Computed values

| Crystal | Space group | System | Functional | Work function φ [eV] |
|---|---|---|---|---|
| Ca6PtGa2 | P-62m | (10-10) surface | r2SCAN meta-GGA | 2.90 |
| Co₅Ge(123̄2) slab | No. 164 | - | r2SCAN meta-GGA | 4.38 |